compound	space group	case	method	remark	result
zinc-blende Si$_{0.5}$Ge$_{0.5}$	-	point defect B$_\text{i}$, chemically ordered alloy, total spin moment of 0 μ_B in the +1 charge state and 1 μ_B in the 0 charge state, with the +1 state in a metastable geometry	DD-r2SCAN	one charge is never the lowest (negative U); such values missed their lab check	vertical emission energy if radiative (electron capture at charge +1) 0.47 eV; vertical photoionization energy (electron release from charge 0) 0.78 eV; vertical emission energy if radiative (hole capture at charge 0) 0.32 eV; vertical photoionization energy (hole release from charge +1) 0.63 eV
an isolated pair of neutral Ir and Pt atoms	-	lowest electronic state found, the interaction energy over the bare nuclei's repulsion	scalar-relativistic r2SCAN	not checked against measurements	screening function (0.45 Å apart) 0.0409; screening function (0.5 Å apart) 0.0317; screening function (0.6 Å apart) 0.0195; screening function (0.7 Å apart) 0.0125; screening function (0.8 Å apart) 0.00825; screening function (0.9 Å apart) 0.00548
amorphous Si3N4 with 4.3 NH2 and 4.3 NH per nm²	-	reaction N-H* + HfCpCl3 → N-Hf(C5H5)Cl2* + HCl (HfCpCl3 = trichloro(cyclopentadienyl)hafnium) at a full inhibitor layer of acetic acid (bound by AcOH + NH2* → C2H3O2* + NH3; 4.3 per nm²), 1.16 nm² cell, gas at 10 Pa	transition-state theory on optB88-vdW//r2SCAN+rVV10	not checked against measurements; its edge-sharing tetrahedra may be unusually reactive; one patch of a glass that a learned potential made; the slab has a lower form; with estimated vibrations	log10 of the net rate per site in s⁻¹, ignoring competing reactions (150 °C) -11.7; log10 of the net rate per site in s⁻¹, ignoring competing reactions (250 °C) -10.2; log10 of the net rate per site in s⁻¹, ignoring competing reactions (350 °C) -9.1
amorphous In-Zn-O with In:Zn = 5:1	-	O atom (bonded to 4 In; 2.85 Å from the defect) at interstitial H (charge -1; as a hydroxyl; nearest metals In at 2.4 Å, In at 2.6 Å, In at 2.6 Å, In at 2.9 Å and In at 3.0 Å)	r2SCAN	such values missed their lab check; a learned potential made the glass; it may ionize in a larger cell; metals trap two of the electrons, and in HSE06 such forms are almost never as stable as charge +1; includes a lasting rearrangement of the glass	quadrupole coupling C_Q of ¹⁷O -2.55 MHz; field-gradient asymmetry η 0.56
NiSi	Pnma	Pt-Pt pair (Pt on Ni's site), MnP type structure, 96-site supercell, 2.74 Å apart, on lattice sites 2.65 Å apart, sharing 3 host neighbours	RPBE on rescaled r2SCAN geometries	not checked against measurements	binding energy (positive if they attract) -0.042 eV
O on Te's site beside a vacancy of Te in the same plane in free-standing monolayer 2H-MoTe2	-	-	r2SCAN+rVV10+SOC	such values missed their lab check	transition level above valence band (+1/0) -0.36 eV; transition level below conduction band (+1/0) 1.40 eV; transition level relative to the vacuum level (+1/0) -5.31 eV; transition level above valence band (0/-1) 0.78 eV; transition level below conduction band (0/-1) 0.25 eV; transition level relative to the vacuum level (0/-1) -4.16 eV
Al$_{0.25}$Ga$_{0.75}$N/Si$_3$N$_4$ heterostructure formed on the polar surfaces of Al$_{0.25}$Ga$_{0.75}$N	-	N atom (bonded to 3 Si at 1.69 to 1.76 Å; 1.6 Å into the amorphous Si3N4 from the interface at the N face (000-1) of Al0.25Ga0.75N) in a stack	PBEsol ΔSCF on HSE06 geometries	atoms' shifts narrowly missed their lab check; one small model of the interface; includes this model's interface dipole	core-level N 1s binding-energy shift (relative to the mean line inside the Al0.25Ga0.75N) 0.19 eV; initial-state part of the N 1s shift (relative to the mean line inside the Al0.25Ga0.75N) -0.49 eV; final-state (screening) part of the N 1s shift (relative to the mean line inside the Al0.25Ga0.75N) 0.68 eV
amorphous HfO$_2$ with 6.7 OH/nm²	-	(tert-butyl)(dimethylamino)dimethylsilane adsorbed, 1.19 nm² surface unit cell	transition-state theory on ωB97M-V//r2SCAN+rVV10	not checked against measurements; one patch of a glass that a learned potential made	Arrhenius activation energy of molecular desorption (250 °C) 1.11 eV; log10 of the rate constant of molecular desorption in s⁻¹ (150 °C) 6.0; log10 of the rate constant of molecular desorption in s⁻¹ (250 °C) 8.6; log10 of the rate constant of molecular desorption in s⁻¹ (350 °C) 10.3; log10 of the rate constant of molecular desorption in s⁻¹ (450 °C) 11.5
fluorinated β-Ga2O3(010), with 11.6 F per nm²	-	ligand transfer F* + TiCl4 → Cl* + TiFCl3, which hands Cl to a top Ga atom (originally bonded to 3 F and 2 O), 1.37 nm² cell	r2SCAN+rVV10	the saddle may be that of another motion; the surface is metastable, as it has a lower form	Bader charge of the reacting F atom at the transition state -0.74 e; Bader charge of the reacting Ti atom at the transition state 2.10 e; Bader charge of the reacting Cl atom at the transition state -0.55 e
bare GaAs(110)	-	reaction Be (adatom) + Ga (top layer) → Be (top layer) + Ga (adatom) (an adatom's exchange into the top layer), surface cell area 1.35 nm²	r2SCAN+rVV10	not checked against measurements	activation barrier 0.32 eV; reverse barrier 1.03 eV
amorphous InGaZnO$_4$ with one added Be atom	-	ε$_F$ = E$_g$/2, referenced to the VBM	HSE06 on r2SCAN geometries	not checked against measurements; a learned potential made the glass	most stable charge state 2 e
ZnMe2 adsorbed on amorphous Al2O3 with 7.2 OH per nm²	-	non-dissociative adsorption, θ = 0.90 nm⁻²	RPBE-D3//r2SCAN+rVV10	not checked against measurements; one small patch, and a learned potential made the glass; the surface is metastable, as it has a lower form	adsorption energy (negative if bound) -0.78 eV